Simulation summary

r2SCAN+rVV10 predicts that tetragonal Ag₂HgSiTe₄ [I-4, no. 82] has a highest principal lattice thermal conductivity (LTC) at 300 K from an r2SCAN phonon BTE calculation of 0.38 W/(m·K).
r2SCAN gives CdIn3AsTe4 [P1] a highest principal lattice thermal conductivity (LTC) at 300 K from an r2SCAN phonon BTE calculation of 3.37 W/(m·K) and a lattice thermal conductivity enhancement on isotopic purification at 300 K (r2SCAN) of 0.78 %.
r2SCAN predicts that trigonal BiSnSbO₆ [P312, no. 149] has a highest principal lattice thermal conductivity (LTC) at 300 K from an r2SCAN phonon BTE calculation of 6.51 W/(m·K).
r2SCAN gives rhombohedral Y₂GaTe [R-3m, no. 166] (temperature: 300) (remark: without scattering by electrons; metallic, and in good metals electrons carry most of the heat; the lattice part leaves out scattering by electrons, so may be too high) a highest principal lattice thermal conductivity (LTC) at 300 K from an r2SCAN phonon BTE calculation of 10.25 W/(m·K), a κ_L (avg., isotopically pure, 300 K, r2SCAN-BTE) of 9.00 W/(m·K), a κ_L along a at 300 K (BTE, r2SCAN) of 8.22 W/(m·K), a r2SCAN lattice thermal conductivity κ_L in the b direction at 300 K from the phonon Boltzmann equation of 8.22 W/(m·K) and a c-axis κ_lat at 300 K from first-principles Boltzmann transport (r²SCAN) of 10.25 W/(m·K).
r2SCAN predicts that wurtzite cadmium sulfide [P6₃mc, no. 186] has a highest principal lattice thermal conductivity (LTC) at 300 K from an r2SCAN phonon BTE calculation of 14.08 W/(m·K).
r2SCAN predicts that Cu4TiTe4 [I-42m] has a highest principal lattice thermal conductivity (LTC) at 300 K from an r2SCAN phonon BTE calculation of 3.98 W/(m·K).
r2SCAN predicts that KCuZrTe3 [P21/m] has a highest principal lattice thermal conductivity (LTC) at 300 K from an r2SCAN phonon BTE calculation of 1.32 W/(m·K).
r2SCAN gives orthorhombic BaTa₈O₁₄ [Pbam, no. 55] a highest principal lattice thermal conductivity (LTC) at 300 K from an r2SCAN phonon BTE calculation of 11.63 W/(m·K).
r2SCAN predicts that RbCuHfSe3 [P21/m] has a highest principal lattice thermal conductivity (LTC) at 300 K from an r2SCAN phonon BTE calculation of 2.25 W/(m·K).
r2SCAN gives monoclinic BaSrLuBiO₆ [P2₁, no. 4] (temperature: 300) a highest principal lattice thermal conductivity (LTC) at 300 K from an r2SCAN phonon BTE calculation of 2.82 W/(m·K), a κ_L (avg., isotopically pure, 300 K, r2SCAN-BTE) of 2.69 W/(m·K), a four-phonon scattering rate of heat-carrying phonons normalized to their total rate at 300 K (Boltzmann equation, r2SCAN functional) of 10.8 %, a phonon mean free path at 50% cumulative lattice thermal conductivity at 300 K (BTE, r2SCAN) of 25.6 nm, a κ_L along a at 300 K (BTE, r2SCAN) of 2.69 W/(m·K) and a r2SCAN lattice thermal conductivity κ_L in the b direction at 300 K from the phonon Boltzmann equation of 2.82 W/(m·K).
r2SCAN gives monoclinic Ba₂S₃ [P2₁/c, no. 14] (temperature: 300, grain: 20) a highest principal lattice thermal conductivity (LTC) at 300 K from an r2SCAN phonon BTE calculation of 0.83 W/(m·K), a κ_L (avg., isotopically pure, 300 K, r2SCAN-BTE) of 0.80 W/(m·K), a four-phonon scattering rate of heat-carrying phonons normalized to their total rate at 300 K (Boltzmann equation, r2SCAN functional) of 16.1 %, a phonon mean free path at 50% cumulative lattice thermal conductivity at 300 K (BTE, r2SCAN) of 10.5 nm, a κ_L along a at 300 K (BTE, r2SCAN) of 0.79 W/(m·K) and a r2SCAN lattice thermal conductivity κ_L in the b direction at 300 K from the phonon Boltzmann equation of 0.83 W/(m·K).
r2SCAN gives monoclinic ordered Ga₀.₇₅Al₀.₂₅N [Pm, no. 6] a highest principal lattice thermal conductivity (LTC) at 300 K from an r2SCAN phonon BTE calculation of 164.84 W/(m·K).
r2SCAN predicts that monoclinic ordered MgSiAs₁.₅P₀.₅ [C2, no. 5] has a highest principal lattice thermal conductivity (LTC) at 300 K from an r2SCAN phonon BTE calculation of 18.34 W/(m·K).
r2SCAN+rVV10 gives KNaTiO3 [C2/c] a highest principal lattice thermal conductivity (LTC) at 300 K from an r2SCAN phonon BTE calculation of 6.62 W/(m·K).
r2SCAN gives chalcopyrite magnesium silicon phosphide (temperature: 300) a highest principal lattice thermal conductivity (LTC) at 300 K from an r2SCAN phonon BTE calculation of 26.61 W/(m·K), a κ_L (avg., isotopically pure, 300 K, r2SCAN-BTE) of 27.04 W/(m·K), a four-phonon scattering rate of heat-carrying phonons normalized to their total rate at 300 K (Boltzmann equation, r2SCAN functional) of 6.5 %, a phonon mean free path at 50% cumulative lattice thermal conductivity at 300 K (BTE, r2SCAN) of 202.4 nm, a κ_L along a at 300 K (BTE, r2SCAN) of 26.61 W/(m·K) and a r2SCAN lattice thermal conductivity κ_L in the b direction at 300 K from the phonon Boltzmann equation of 26.61 W/(m·K).
r2SCAN+rVV10 gives orthorhombic CsCeCuS₃ [Cmcm, no. 63] a highest principal lattice thermal conductivity (LTC) at 300 K from an r2SCAN phonon BTE calculation of 3.26 W/(m·K).
r2SCAN+rVV10 gives AgMgGaTe3 [C2221] (temperature: 300) a highest principal lattice thermal conductivity (LTC) at 300 K from an r2SCAN phonon BTE calculation of 2.01 W/(m·K), a κ_L (avg., isotopically pure, 300 K, r2SCAN-BTE) of 1.79 W/(m·K), a four-phonon scattering rate of heat-carrying phonons normalized to their total rate at 300 K (Boltzmann equation, r2SCAN functional) of 21.9 %, a phonon mean free path at 50% cumulative lattice thermal conductivity at 300 K (BTE, r2SCAN) of 73.0 nm, a κ_L along a at 300 K (BTE, r2SCAN) of 1.40 W/(m·K) and a r2SCAN lattice thermal conductivity κ_L in the b direction at 300 K from the phonon Boltzmann equation of 1.90 W/(m·K).
r2SCAN predicts that K2PdC2 [P-3m1] has a highest principal lattice thermal conductivity (LTC) at 300 K from an r2SCAN phonon BTE calculation of 15.52 W/(m·K).
r2SCAN+rVV10 predicts that NaLiZnS2 [P3m1] has a highest principal lattice thermal conductivity (LTC) at 300 K from an r2SCAN phonon BTE calculation of 4.46 W/(m·K) and a κ_L/κ_L,bulk for 50 nm grains at 300 K (r2SCAN+vdW) of 62.8 %.
r2SCAN predicts that PbFCl-type barium fluorobromide has a highest principal lattice thermal conductivity (LTC) at 300 K from an r2SCAN phonon BTE calculation of 2.65 W/(m·K).
r2SCAN predicts that monoclinic Ge₅Te₆ [C2/c, no. 15] (temperature: 300) has a highest principal lattice thermal conductivity (LTC) at 300 K from an r2SCAN phonon BTE calculation of 0.51 W/(m·K), a κ_L (avg., isotopically pure, 300 K, r2SCAN-BTE) of 0.38 W/(m·K), a four-phonon scattering rate of heat-carrying phonons normalized to their total rate at 300 K (Boltzmann equation, r2SCAN functional) of 15.8 %, a phonon mean free path at 50% cumulative lattice thermal conductivity at 300 K (BTE, r2SCAN) of 9.7 nm, a κ_L along a at 300 K (BTE, r2SCAN) of 0.34 W/(m·K) and a r2SCAN lattice thermal conductivity κ_L in the b direction at 300 K from the phonon Boltzmann equation of 0.31 W/(m·K).
r2SCAN predicts that rhombohedral lithium antimonate (LiSbO₃) [R3c, no. 161] has a highest principal lattice thermal conductivity (LTC) at 300 K from an r2SCAN phonon BTE calculation of 22.38 W/(m·K).
r2SCAN gives monoclinic GaAl₂N₃ [Cm, no. 8] a highest principal lattice thermal conductivity (LTC) at 300 K from an r2SCAN phonon BTE calculation of 155.99 W/(m·K), a κ_L (avg., isotopically pure, 300 K, r2SCAN-BTE) of 134.59 W/(m·K), a four-phonon scattering rate of heat-carrying phonons normalized to their total rate at 300 K (Boltzmann equation, r2SCAN functional) of 1.9 %, a phonon mean free path at 50% cumulative lattice thermal conductivity at 300 K (BTE, r2SCAN) of 624.8 nm, a κ_L along a at 300 K (BTE, r2SCAN) of 110.27 W/(m·K) and a r2SCAN lattice thermal conductivity κ_L in the b direction at 300 K from the phonon Boltzmann equation of 155.99 W/(m·K).
r2SCAN+rVV10 predicts that tetragonal ordered Hg₀.₂Cd₀.₈Te [I-4, no. 82] (temperature: 300) has a highest principal lattice thermal conductivity (LTC) at 300 K from an r2SCAN phonon BTE calculation of 1.49 W/(m·K), a κ_L (avg., isotopically pure, 300 K, r2SCAN-BTE) of 1.42 W/(m·K), a four-phonon scattering rate of heat-carrying phonons normalized to their total rate at 300 K (Boltzmann equation, r2SCAN functional) of 30.0 %, a phonon mean free path at 50% cumulative lattice thermal conductivity at 300 K (BTE, r2SCAN) of 94.5 nm, a κ_L along a at 300 K (BTE, r2SCAN) of 1.49 W/(m·K) and a r2SCAN lattice thermal conductivity κ_L in the b direction at 300 K from the phonon Boltzmann equation of 1.49 W/(m·K).
r2SCAN gives orthorhombic Cs₂Pd₃S₄ [Fmmm, no. 69] a highest principal lattice thermal conductivity (LTC) at 300 K from an r2SCAN phonon BTE calculation of 3.96 W/(m·K).
r2SCAN gives Zn2Ge2AsP3 [C2] a highest principal lattice thermal conductivity (LTC) at 300 K from an r2SCAN phonon BTE calculation of 31.02 W/(m·K).
r2SCAN predicts that trigonal Sc₃GeN₂ [P-3m1, no. 164] (temperature: 300) (remark: without scattering by electrons; metallic, and in good metals electrons carry most of the heat; the lattice part leaves out scattering by electrons, so may be too high) has a highest principal lattice thermal conductivity (LTC) at 300 K from an r2SCAN phonon BTE calculation of 5.86 W/(m·K), a κ_L (avg., isotopically pure, 300 K, r2SCAN-BTE) of 5.48 W/(m·K), a κ_L along a at 300 K (BTE, r2SCAN) of 5.86 W/(m·K), a r2SCAN lattice thermal conductivity κ_L in the b direction at 300 K from the phonon Boltzmann equation of 5.86 W/(m·K) and a c-axis κ_lat at 300 K from first-principles Boltzmann transport (r²SCAN) of 4.44 W/(m·K).
r2SCAN+rVV10 predicts that monoclinic SbAsTe₃ [C2/m, no. 12] has a highest principal lattice thermal conductivity (LTC) at 300 K from an r2SCAN phonon BTE calculation of 1.78 W/(m·K).
r2SCAN+rVV10 gives tetragonal ordered Mg₀.₇₅Zn₀.₂₅Te [I-42m, no. 121] (temperature: 300) a highest principal lattice thermal conductivity (LTC) at 300 K from an r2SCAN phonon BTE calculation of 11.17 W/(m·K), a κ_L (avg., isotopically pure, 300 K, r2SCAN-BTE) of 11.40 W/(m·K), a four-phonon scattering rate of heat-carrying phonons normalized to their total rate at 300 K (Boltzmann equation, r2SCAN functional) of 18.7 %, a phonon mean free path at 50% cumulative lattice thermal conductivity at 300 K (BTE, r2SCAN) of 237.6 nm, a κ_L along a at 300 K (BTE, r2SCAN) of 11.17 W/(m·K) and a r2SCAN lattice thermal conductivity κ_L in the b direction at 300 K from the phonon Boltzmann equation of 11.17 W/(m·K).
r2SCAN gives SrTiTeO6 [P312] (temperature: 300) a highest principal lattice thermal conductivity (LTC) at 300 K from an r2SCAN phonon BTE calculation of 7.16 W/(m·K), a κ_L (avg., isotopically pure, 300 K, r2SCAN-BTE) of 6.22 W/(m·K), a four-phonon scattering rate of heat-carrying phonons normalized to their total rate at 300 K (Boltzmann equation, r2SCAN functional) of 5.0 %, a phonon mean free path at 50% cumulative lattice thermal conductivity at 300 K (BTE, r2SCAN) of 27.4 nm, a κ_L along a at 300 K (BTE, r2SCAN) of 7.16 W/(m·K) and a r2SCAN lattice thermal conductivity κ_L in the b direction at 300 K from the phonon Boltzmann equation of 7.16 W/(m·K).
r2SCAN gives monoclinic Cu₂SiTe₃ [Cc, no. 9] a highest principal lattice thermal conductivity (LTC) at 300 K from an r2SCAN phonon BTE calculation of 6.49 W/(m·K), a κ_L (avg., isotopically pure, 300 K, r2SCAN-BTE) of 6.35 W/(m·K), a four-phonon scattering rate of heat-carrying phonons normalized to their total rate at 300 K (Boltzmann equation, r2SCAN functional) of 11.9 %, a phonon mean free path at 50% cumulative lattice thermal conductivity at 300 K (BTE, r2SCAN) of 123.4 nm, a κ_L along a at 300 K (BTE, r2SCAN) of 6.45 W/(m·K) and a r2SCAN lattice thermal conductivity κ_L in the b direction at 300 K from the phonon Boltzmann equation of 6.12 W/(m·K).
r2SCAN+rVV10 gives CuPt-ordered Ga₀.₅Al₀.₅As a highest principal lattice thermal conductivity (LTC) at 300 K from an r2SCAN phonon BTE calculation of 46.26 W/(m·K).